Computed values

B3LYP-D4/C-PCM with no outer waters run on [Pd(NH3)2(H2O)2]²⁺ complex in water, square-planar geometry, singlet state finished: bond distance between Pd and the ammonia nitrogen = 2.023 Å, d(Pd–OH2) = 2.091 Å
r²SCAN ΔSCF on r²SCAN+rVV10 geometries run on clean Si(100)-p(2×2) with buckled dimers, Cl atom (in Cl4Ta; bonded to Ta; one of 3 alike) of reacted TaCl5 (split into Cl4Ta (on Si) and Cl (on Si)), adsorbed at a surface density of 0.85 × 10¹⁴ per cm² (remark: not checked against measurements; other products may be lower) finished: initial-state part of the Cl 2p3/2 shift (relative to Cl bonded to Ta in gaseous TaCl5, the mean over its unlike such atoms) = 0.15 eV
B3LYP-D4/C-PCM with no outer waters run on [TiOCl2(H2O)3] (solvent: water), distorted octahedral structure, 2S + 1 = 1 (remark: a structure keeps a stray imaginary mode) finished: d_min(Ti–Cl) = 2.342 Å, longest Ti–Cl bond = 2.349 Å, d(Ti–O_oxo) = 1.631 Å, shortest Ti–O(aqua) bond length = 2.137 Å, Ti–H2O bond length (max) = 2.506 Å
harmonic transition-state theory on RPBE//rev-vdW-DF2 run on CNC(CH3)NC* → CH3CNC* + CN* on Ru(10-15) finished: 200 °C forward rate constant, log10(k/s⁻¹) = 7.3, 300 °C forward rate constant, log10(k/s⁻¹) = 8.3, 400 °C forward rate constant, log10(k/s⁻¹) = 9.1, 300 °C reverse rate constant per site at unit coverages, log10(k/s⁻¹) = 1.1
r²SCAN-D4//ωB97X-D3(BJ) run on intermediate of the gas-phase ligand exchange Ni(CH2CHCH2)Cp + AlH(CH3)2 → NiHCp + Al(CH2CHCH2)(CH3)2, on the singlet surface, new bonds made with the old ones still present (remark: not checked against measurements) finished: enthalpy relative to the separated reactants at 298 K = -92.0 kJ/mol
PBE0-D3(BJ)//ωB97X-D3(BJ) run on gas-phase dissociative electron attachment e⁻ + ScEtCl2 → ScCl2⁻ + C2H5 (remark: not checked against measurements) finished: thermochemical threshold at 0 K = 1.40 eV
PBE0-D3(BJ) run on gas-phase reaction GeCl3(OPh) → GeCl3 + OPh finished: Ge-O bond length to the leaving ligand in the reactant = 1.751 Å, total Wiberg-Mayer bond order to the leaving ligand = 0.77, relaxed force constant of the cleaved bond, before cleavage = 392 N/m, sum of Bader atomic charges over the leaving ligand in the reactant = -0.59 e, electronic bond dissociation energy without fragment relaxation = 311 kJ/mol
ωB97M-V//PBE0-D3(BJ) run on the gas-phase reaction ZnH(NHtBu) → Zn + tBuNH2 (remark: not checked against measurements; spin-contaminated) finished: single-step barrier height in enthalpy at 298 K = 271.9 kJ/mol, Gibbs free energy of activation at 298 K and 1 bar (one step) = 271 kJ/mol, Gibbs free energy of activation at 500 K and 1 bar (one step) = 270 kJ/mol, Gibbs free energy of activation at 700 K and 1 bar (one step) = 271 kJ/mol
harmonic transition-state theory on r²SCAN+rVV10//rev-vdW-DF2 run on cleavage of oxygen from surface-bound MoO2I2, with MoOI2 and O both staying adsorbed, on tetragonal MoSi2(112) terminated by silicon (remark: the same calculation in rev-vdW-DF2 missed its lab check on barriers; the surface itself rearranges) finished: 200 °C forward rate constant, log10(k/s⁻¹) = 8.9, 300 °C forward rate constant, log10(k/s⁻¹) = 9.5, 400 °C forward rate constant, log10(k/s⁻¹) = 10.0, 300 °C reverse rate constant per site at unit coverages, log10(k/s⁻¹) = 3.2, common logarithm of the reaction probability per molecule striking the surface from the gas at 300 °C = 0.0
PBE0-D3(BJ)//ωB97X-D3(BJ) run on gas-phase reaction HfCpCl3 + Si(OOH)(OSiH3)3 → Hf(OOSi(OSiH3)3)Cl3 + CpH, second reactant: a molecular model of a hydroperoxide; surface modeled: silica (remark: not checked against measurements; another of the model's groups binds in the highest saddle, which may lie too low; part of the path wasn't followed, so the barrier may be higher) finished: ΔH‡ (298 K, singlet path, vs. separated reactants) = 38.4 kJ/mol
CCSD(T)//ωB97X-D3(BJ) run on dissociative electron attachment to gas-phase SiF2 yielding SiF⁻ + F (remark: not checked against measurements) finished: thermochemical threshold at 0 K = 5.79 eV
LAK on r²SCAN geometries run on amorphous In-Zn oxide (In:Zn = 1:3), O atom (bonded to 1 In and 3 Zn at 1.96 to 2.34 Å), defect-free, quenched sample 4 (remark: such values missed their lab check; a learned potential made the glass) finished: ¹⁷O NMR quadrupolar coupling parameter C_Q = 2.90 MHz
PBEsol on r²SCAN geometries run on TiN [Fm-3m], Al on Ti's site (remark: not checked against measurements) finished: solution energy of Al relative to bulk Al and bulk Ti = 1.74 eV
ωB97M-V//PBE0-D3(BJ) run on gas-phase reaction BMe3(thf) → BMe3 + THF, thf: tetrahydrofuran (remark: this method missed its lab check) finished: bond dissociation enthalpy at 298 K = 33.1 kJ/mol, Gibbs free energy of reaction at 298 K and 1 bar = -23 kJ/mol, Gibbs free energy of reaction at 500 K and 1 bar = -59 kJ/mol, Gibbs free energy of reaction at 700 K and 1 bar = -93 kJ/mol
transition-state theory on optB88-vdW//r²SCAN+rVV10 run on clean molybdenum (110) surface, reaction MoO2Cl2 → MoO2Cl* + Cl* at a full inhibitor layer of 2,2,6,6-tetramethyl-3,5-heptanedione (enol) (bound by Hthd → C11H19O2* + ½ H2; 1.3 per nm²), 1.54 nm² surface unit cell, gas-phase pressure of 10 Pa (remark: not checked against measurements; an upper limit; with estimated vibrations) finished: log10 γ (γ = reaction probability per collision) at 400 °C = 0.0
non-spin-polarized r²SCAN+rVV10//rev-vdW-DF2 in VASP run on surface reaction CNH(a) → CN(a) + H(a) over ScSi(010) (remark: the same calculation in rev-vdW-DF2 missed its lab check; these minima needn't be the lowest) finished: ETS − E_min, with min the local minimum just before the transition state = 0.139 eV, reverse barrier from the local minimum just after the transition state = 1.603 eV
r²SCAN run on β-Si3N4 [P6_3/m], interstitial gold, lowest-energy state along the hop path (remark: not checked against measurements) finished: relaxation volume ΔV_rel of the +1 charge state, Fermi energy at the valence band edge = 4.9 Å^3, relaxation volume in charge state +1 with the Fermi level at the conduction band minimum = 7.2 Å^3
r²SCAN run on cubic C [Fd-3m], under hydrostatic tension finished: shortest C–C bond length at peak stress among bonds present in the unstrained crystal = 1.82 Å, max. C-C interatomic distance at max. stress (zero-strain neighbor list) = 1.82 Å
ωB97X-D3(BJ) run on the gas-phase ligand exchange MoH2Cp2 + AlCl3 → MoH2CpCl + AlCpCl2 finished: entropy of reaction at 298 K and 1 bar = 48.2 J/(mol K), ZPE contribution to the enthalpy of reaction = -4.2 kJ/mol
rev-vdW-DF2 run on the reaction HF* → F* + H* on Co/Si-terminated CoSi(100) finished: F-H separation at the saddle point for the dissociating bond = 1.18 Å, imaginary frequency of the transition state (magnitude, rigid slab) = 921 1/cm, net QTAIM charge on the adsorbate in the transition state = -0.37 e, ZPE difference between transition state and initial state = -0.13 eV
TASK on r²SCAN+rVV10 geometries run on shorted FeCAP made of (001)-oriented Pca21 Hf0.5Zr0.5O2 and Mo(110) electrodes, 8 cation layers, chemically ordered alloy, body-centered cubic Mo strained into lattice match with the film, sharp-interface monodomain model, P relative to Fm-3m fluorite, top-interface H excess of 1/2 per terminating cation, polarized from top to bottom (remark: not checked against measurements) finished: Φn(top interface) − Φn(stoichiometric top interface) = -0.08 eV
HSE06 run on quartz (SiO2) [P3_221], fluorine–fluorine complex (F_i–F_O), most stable configuration of each charge state (remark: the pair may not be bound; not checked against measurements) finished: transition level (0/2−) above Ev = 7.10 eV, pressure coefficient of ε(0/-2) − EV = -36 meV/GPa, pressure coefficient of EC − ε(0/-2) = 141 meV/GPa
r²SCAN run on ZrO2:Ca (Pca2₁, 3.12% cation-site substitution, 1.56% of O sites vacant for charge balance), (001) film, -1% biaxial strain, one Zr31CaO63 SQS (remark: not checked against measurements) finished: mean static dielectric constant at fixed strain = 24.9, εzz^S (static, z along the film normal) = 27.8, direction-averaged optical permittivity = 4.97, εaa(0) at fixed strain, a being the long axis = 21.1, static dielectric constant along b at fixed strain = 25.7, low-frequency dielectric constant along [001], the polar axis, at constant strain = 27.8
LC-ωPBE-D3(BJ)/SMD//B3LYP-D4 with no outer waters and a literature proton hydration energy run on reaction [In(C6H6O7)(H2O)4]⁺ ⇌ [In(C6H5O7)(H2O)3] + H2O + H⁺ in aqueous solution, ligand, in any protonation state: citrate (remark: the same calculation in ωB97M-V/SMD missed its lab check; the method's mean absolute error on like measurements is 4.1 log units) finished: ionisation constant pKa at 25 °C = -2.9
PBEsol (partly with r²SCAN force constants) + T-matrix run on InP, silicon replacing indium, q = +1 (remark: not checked against measurements; the defect's scattering is probably a little low; a weak resonance can come from the cell's size) finished: resonance frequency for phonon scattering = 2.9 THz
HSE06 on r²SCAN geometries run on amorphous In-Ga oxide (In:Ga = 1:2), O atom (neighbours Ga at 1.94 Å (which has 5 O), Ga at 2.10 Å (6 O), In at 2.25 Å (5 O), In at 2.28 Å (3 O); 2.38 Å from the defect) at an O vacancy holding one H (charge 0; as H on metal; the missing O was bonded to 2 In and 1 Ga; nearest metals Ga at 1.8 Å, In at 2.2 Å, In at 2.3 Å, Ga at 3.0 Å and Ga at 3.4 Å) (remark: not checked against measurements; a learned potential made the glass; this form is never the stable one in HSE06) finished: ¹⁷O a_iso = -26.0 MHz, principal ¹⁷O hyperfine coupling constant of smallest magnitude = -17.2 MHz, oxygen-17 principal hyperfine parameter A of intermediate magnitude = -17.6 MHz, largest-magnitude principal value of the ¹⁷O hyperfine tensor = -43.3 MHz
transition-state theory on r²SCAN+rVV10 run on clean copper (111) surface, reaction [C2H3O2]* + Hf(NMe2)4 → NMe2* + [C2H3O2]Hf(NMe2)3* (Hf(NMe2)4 = tetrakis(dimethylamido)hafnium) at a full inhibitor layer of acetic acid (bound by AcOH → C2H3O2* + ½ H2; 6.7 per nm²), 1.48 nm² surface unit cell, gas-phase pressure of 10 Pa (remark: not checked against measurements; a lower path may exist; from a constrained structure, not a true saddle; with estimated vibrations) finished: lg(A/s⁻¹) for the forward reaction of the adsorbed reactant, T = 250 °C = 9.9, log10 of the first-order rate constant for reaction of the adsorbed species, in s⁻¹, at 250 °C = -17.0
ωB97M-V//ωB97X-D3(BJ) run on gas-phase reaction O2CH⁻ → HCO⁻ + O, parent molecule: the neutral radical of the formato ligand (remark: not checked against measurements) finished: energy change on dissociation at 0 K = 7.42 eV
rev-vdW-DF2 on r²SCAN+rVV10 geometries run on isolated Nb atom on a suspended pristine InSe monolayer (remark: the same calculation in r2SCAN+rVV10 missed its lab check; a lower state that displaces an atom of the sheet isn't counted) finished: E_sheet + E_free atom − E_sheet+atom at the most stable site = 3.90 eV
ωB97M-V//PBE0-D3(BJ) run on gas-phase reaction SiCl3N(CH3)2 → CH3NCH2 + SiHCl3 (remark: not checked against measurements) finished: enthalpy change for the reaction at 298 K = 169.4 kJ/mol
r²SCAN+rVV10 run on hydroxylated (-111) surface of monoclinic ZrO2 with 4.5 bridging OH groups per nm², N atom (in C11H24HfN3; bonded to H, 2 C and Hf; donating an H bond to O) of reacted HfCp(NMe2)3 (turned into C11H24HfN3 (with H from the slab, on O)), adsorbed at a surface density of 0.75 × 10¹⁴ per cm² (remark: other products may be lower) finished: N–H bond length = 1.05 Å, N–C bond length = 1.47 Å, N–Hf bond length = 2.42 Å, H···O hydrogen-bond length (as donor) = 1.65 Å, height z (z = 0 at the top heavy atom of the adsorbate-free surface) = 2.2 Å
transition-state theory on HSE06-D3(BJ)//r²SCAN+rVV10 run on Si0.5Ge0.5(100)-(2×1), with one H on each dimer atom, etch step (*Ge)GeF3 + HF(g) → *GeH + GeF4(g) (HF breaking the last Ge-Ge back bond; once the site has reacted with 2 HF), periodic surface cell, 1.22 nm² in area (remark: r2SCAN+rVV10 missed its lab check on barriers; a lower path may exist; one random arrangement of the alloy) finished: log10 of the gas-surface reaction rate per open site in s⁻¹ at 1 Torr and 25 °C, gas phase as the initial state = -28.4, log10 of the gas-surface reaction rate per open site in s⁻¹ at 1 Torr and 250 °C, gas phase as the initial state = -15.1, log10 of the gas-surface reaction rate per open site in s⁻¹ at 1 Torr and 600 °C, gas phase as the initial state = -7.9, log10(k/s⁻¹) from the adsorbed state at 25 °C = -24.1, log10(k/s⁻¹) from the adsorbed state at 250 °C = -8.6, log10(k/s⁻¹) from the adsorbed state at 600 °C = -0.3